{"compound": "step HF* → F* + H* on the Si-terminated Mo3Si(110) surface with a F precoverage of 8.9 nm⁻²", "system": "1.35 nm² cell", "method": "harmonic transition-state theory on r²SCAN+rVV10//rev-vdW-DF2", "remark": "the same calculation in rev-vdW-DF2 missed its lab check on clean surfaces' barriers; the surface itself rearranges", "base-10 logarithm of the forward reaction rate constant in s⁻¹ at 200 °C": 4.8, "base-10 logarithm of the forward reaction rate constant in s⁻¹ at 300 °C": 6.3, "base-10 logarithm of the forward reaction rate constant in s⁻¹ at 400 °C": 7.3, "log10 kb (s⁻¹ per site, unit coverages) at 300 °C": 1.0}
{"compound": "zinc-blende GaAs", "system": "V_As–Zn_Ga pair, net spin 0 μB at charge +2 and 1 μB at charge +1", "method": "DD-r²SCAN + one-dimensional multiphonon theory with HSE06 coupling", "remark": "one charge is never the lowest (negative U); such values missed their lab check badly, and real capture can be far faster", "hole-capture cross section of the +1 charge state at 300 K, direct multiphonon process [cm²]": 5.7e-16}
{"compound": "Ti", "space_group": "P63/mmc, #194", "system": "P_i, under 1 bar each of PH3 and H2, if no compound forms", "method": "PBEsol on rescaled r²SCAN geometries", "remark": "not checked against measurements; beyond the dilute limit, so only a formal value", "log10 of the phosphorus solubility (atoms per host atom) at 100 °C": 15.5, "log10 of the phosphorus solubility (atoms per host atom) at 400 °C": 8.8, "log10 of the phosphorus solubility (atoms per host atom) at 800 °C": 5.9}
{"compound": "wurtzite GaN", "system": "Pt_i, charge +3, spin 1/2, about C1 symmetry, nucleus: Pt with 6 N at 2.05 to 2.40 Å and 4 Ga at 2.40 to 2.71 Å, part of the defect and with the most spin", "method": "PBEsol on HSE06 geometries", "remark": "transition-metal guests' couplings missed their lab check; this charge is never the stable one; much of the isotropic part may be the PAW potential's error; the orbital term is left out, and may be large", "isotropic ¹⁹⁵Pt hyperfine coupling constant A_iso [MHz]": 363}
{"compound": "amorphous In-Zn oxide (In:Zn = 1:1)", "system": "O atom (neighbours In at 2.12 Å (which has 5 O), In at 2.14 Å (5 O), Zn at 2.15 Å (4 O), In at 2.19 Å (5 O); 2.6 Å from the defect) at an O vacancy with one H 3.6 Å away (charge -1; as H on metal; the missing O was bonded to 1 In and 3 Zn; the metals nearest to the vacant site are In at 2.0 Å, Zn at 2.1 Å, In at 2.4 Å, In at 2.6 Å and Zn at 3.1 Å)", "method": "r²SCAN ΔSCF", "remark": "not checked against measurements; a learned potential made the glass; it may ionize in a larger cell; metals trap two of the electrons, and in HSE06 such forms are almost never as stable as charge +1; without the cell's charged background, about 0.2 eV higher per unit of positive charge", "oxygen 1s core-level binding energy minus its mean value in the film without defects [eV]": 0.31}
{"compound": "Hf(NMe2)4 adsorbed on 4H-SiC(000-1), with one H on each top C atom", "system": "coverage 1.02 per nm², intact", "method": "rev-vdW-DF2//r²SCAN+rVV10", "remark": "not checked against measurements", "E_ads (negative for stable adsorption) [eV]": -0.66}
{"compound": "amorphous oxide of indium, magnesium and zinc, metal atomic ratio 3:1:2", "method": "TASK", "remark": "a learned potential made the glass; not checked against measurements", "average effective mass of electrons [mₑ]": 0.287}
{"compound": "diamond-cubic Ge", "space_group": "Fd-3m", "system": "C on Ge's site next to Sn on Ge's site, in its lowest form at each charge", "method": "HSE06", "relaxation volume in charge state 0 [Å3]": -17.5, "rate of change of formation energy with (001) in-plane biaxial tensile strain at charge 0 [meV/%]": 103, "dE_f/dε for uniaxial stress ∥ [110] (ε > 0 in tension, q = 0, min. over orientations) [meV/%]": 46, "dE_f/dε for uniaxial stress ∥ [110] (ε > 0 in tension, q = 0, max. over orientations) [meV/%]": 55}
{"compound": "hydroxylated α-Al2O3(0001), with 15.3 bridging OH per nm²", "system": "reaction O-H* + Zr(MeCp)2Me(OMe) → O-Zr(MeCp)2(OMe)* + CH4 (first ligand exchange), 1.37 nm² cell", "method": "HSE06-D3(BJ)//r²SCAN+rVV10", "calculated initial band gap Eg of the thin slab with its surface states [eV]": 5.60, "E_HOMO − E_vac of the slab before the reaction step [eV]": -6.36, "lowest unoccupied eigenvalue of the slab prior to the step (E_vac = 0) [eV]": -0.76, "calculated band gap of the thin slab after the reaction step (surface states included, any gas-phase product removed) [eV]": 4.05, "vacuum-aligned highest occupied eigenvalue of the slab in the final state without any gas-phase product [eV]": -5.33, "lowest unoccupied energy level of the product slab with respect to vacuum, without any gaseous by-product [eV]": -1.28}
{"compound": "IrAl", "space_group": "Pm-3m, #221", "system": "Hf diffusing by the vacancy mechanism, on Al's site, paired with a vacancy of Al", "method": "RPBE on r²SCAN geometries", "remark": "not checked against measurements", "impurity–vacancy binding energy (positive if attractive) [eV]": 0.12}
{"compound": "cubic (zinc-blende) ZnS(110) with a 1:1 H2S:top-layer Zn ratio, one third of the H2S split to SH + H", "system": "C atom (in C2H6S; bonded to 3 H and C) of reacted EtSH (bonded to the surface, from which H2S came loose), coverage 0.82 per nm²", "method": "PBEsol ΔSCF on r²SCAN+rVV10 geometries", "remark": "not checked against measurements; the surface is metastable, as it has a lower form; other products may be lower", "C 1s core-level shift vs. C bonded to 3 H and C in gaseous EtSH [eV]": -0.88}
{"compound": "CuAu-I ordered InGaAs2", "system": "Ti_Ga, net spin 0 μB at charge +1 and 1 μB at charge 0", "method": "DD-r²SCAN", "remark": "such barriers missed their lab check, and real ones can be far lower", "classical barrier for electron capture at charge state +1 (configuration-coordinate diagram) [eV]": 0.06, "Marcus barrier for electron capture in charge state +1 [eV]": 0.06, "classical barrier to hole trapping by the defect in charge state 0, from configuration-coordinate curves [eV]": 0.06, "nonradiative hole capture barrier in the Marcus approximation, charge state 0 before capture [eV]": 0.06}
{"compound": "gaseous Si(OH)(OEt)", "system": "name: ethoxo(hydroxo)silicon", "method": "binary-encounter-Bethe (BEB) theory on G0W0 levels//ωB97X-D3(BJ)", "remark": "not checked against measurements", "incident electron energy at maximum ionization cross section [eV]": 77}
{"compound": "O vacancy with added Cl near the amorphous HfO2/amorphous SiO2 interface", "system": "5.5 Å into the amorphous HfO2 from interface 1", "method": "HSE06", "remark": "one site in one model; this method missed its lab check", "isotropic O-17 hyperfine coupling constant of the atom with the largest spin density, charge state +2 [MHz]": -61.8}
{"compound": "bare Pd(111) substrate", "system": "ordered monolayer of the thiol C8H18S (R-SH → RS* + ½ H2, R = octyl), 3.81 molecules per nm², 1 per cell", "method": "BEEF-vdW on rev-vdW-DF2 geometries", "remark": "this kind of calculation missed its lab check; r2SCAN+rVV10's magnetism here may be an artefact; such changes were mostly too negative", "work function change upon coating [eV]": -1.42}
{"compound": "Ir(111)-(2×2) with 0.25 ML of O in fcc sites", "system": "Br atom (in Br3Ti; bonded to Ti) of reacted TiBr4 (split into Br3Ti (on Ir and O) and Br (on Ir)), coverage 0.98 per nm²", "method": "PBEsol ΔSCF on r²SCAN+rVV10 geometries", "remark": "its lab check passed, but had no case like this; other products may be lower", "binding energy of the Br 3d5/2 photoemission line (zero at the Fermi level, calibrated using one measured line) [eV]": 68.07}
{"compound": "Mo(110) with half a monolayer of O adsorbed at three-fold hollows in a (2×1) pattern", "system": "O atom (in C12H10Co2O6; bonded to C, and to 2 Mo of the surface) of reacted dicobalt hexacarbonyl tert-butylacetylene (rearranged), coverage 0.55 per nm²", "method": "r²SCAN on r²SCAN+rVV10 geometries", "remark": "other products may be lower", "Q_Bader of O (ground state) [e]": -1.22, "final-state partial charge on O from Bader analysis, including the charge of the core hole [e]": -0.79, "adsorbate's uptake of Bader electrons in response to core ionisation (overstates the charge transfer)": 0.62}
{"compound": "monoclinic HfO2", "space_group": "P21/c", "system": "Nb on Hf's site next to Si on Hf's site, net spin 1 μB at charge +2 and 0 μB at charge +1", "method": "r²SCAN", "remark": "the same atoms are lower as another defect; one charge would lose its carrier to a band; such energies were too low in their lab check", "vertical emission energy for radiative capture of an electron by the defect in charge state +2 [eV]": 3.49}
{"compound": "bare TiN (100) substrate", "system": "surface Ti atom (bonded to 5 N, and to N of the adsorbate; 0.2 Å above the adsorbate-free surface's top heavy atom) beside the adsorbed product of the step Zr(NEtMe)4 → Zr(NEtMe)3* + NEtMe*, coverage 0.86 per nm²", "method": "r²SCAN ΔSCF on r²SCAN+rVV10 geometries", "remark": "its lab check passed, but had no case like this; the product may have lower forms", "ΔBE(Ti 2p3/2) vs. the substrate peak [eV]": 0.52, "initial-state Ti 2p3/2 chemical shift referenced to the substrate signal [eV]": 0.50, "Ti 2p3/2 core-level shift from the substrate line (final-state part only) [eV]": 0.02}
{"compound": "gas-phase conversion of TiBr2Cl2 to TiBrCl3 via protonolysis by HCl with release of HBr", "method": "ωB97M-V//ωB97X-D3(BJ)", "Eckart tunnelling factor κ at 100 °C for the highest TS": 1.2, "Eckart tunnelling factor κ at 200 °C for the highest TS": 1.1, "Eckart tunnelling factor κ at 300 °C for the highest TS": 1.1, "Eckart tunnelling factor κ at 400 °C for the highest TS": 1}
{"compound": "monoclinic ZrO2", "space_group": "P21/c, #14", "system": "Sc_Zr–Sc_Zr pair, charge -1, spin 1/2, about C1 symmetry, nucleus: O with 2 Zr at 2.02 to 2.13 Å and 1 Sc at 2.06 Å, 2.79 Å from the atom with the most spin", "method": "HSE06", "remark": "this charge is never the stable one", "oxygen-17 hyperfine interaction tensor eigenvalue closest to zero [MHz]": -0.40, "¹⁷O A-tensor eigenvalue of intermediate magnitude [MHz]": -0.55, "¹⁷O HFC principal value Aii (greatest in magnitude) [MHz]": -13.4, "core correction A1c to the ¹⁷O Fermi-contact hyperfine coupling [MHz]": 3.47}
{"compound": "2×1 dimer-reconstructed diamond(100) surface, one H per dimer atom", "system": "etch step Cl2(g) → 2 Cl (near the surface, with no covalent bond to it), with none of the surface's bonds parted (the first reaction of Cl2 near the C-C dimer bond of (*C)2(*CH)CH), 1.01 nm² cell", "method": "RPBE//r²SCAN+rVV10", "remark": "r2SCAN+rVV10 missed its lab check on barriers; a spin crossing wasn't calculated; another bond may react more easily; its electronic state is in doubt", "Ea from the adsorbed state [eV]": 1.40, "energy of the transition state relative to the isolated reactants [eV]": 1.51, "reverse barrier [eV]": 0.03, "largest cumulative energy rise between any state and a later one on the reaction pathway [eV]": 1.51}
{"compound": "Al4Sb3As", "space_group": "P-43m", "system": "interstitial C, an ordered alloy", "method": "HSE06", "remark": "a lower state may be missing; spin-orbit coupling matters here, and is left out; this method missed its lab check", "E(0/+1) - E_VBM [eV]": 0.28, "donor ionization energy (0/+1) [eV]": 1.14, "acceptor ionization energy (-1/0) [eV]": 0.85, "E_CBM - E(-1/0) [eV]": 0.57, "E(-2/-1) - E_VBM [eV]": 1.12, "E_CBM - E(-2/-1) [eV]": 0.31}
{"compound": "β-Si3N4", "system": "O_N–Hf_Si pair, charge +1, on the N site with 3 Si at 1.73 Å", "method": "r²SCAN", "remark": "such values missed their lab check", "initial-state N 1s core-level binding-energy shift relative to the perfect crystal, averaged over 2 atoms 3.1 Å from the defect center [eV]": 0.73, "Si 2p initial-state CLS (binding-energy scale, perfect-crystal reference) of one atom at a distance of 3.2 Å from the defect centre [eV]": 0.32, "initial-state N 1s core-level binding-energy shift relative to the perfect crystal, averaged over 2 atoms 3.3 Å from the defect center [eV]": 0.75, "N 1s initial-state CLS (binding-energy scale, perfect-crystal reference) of one atom at a distance of 3.5 Å from the defect centre [eV]": 0.50}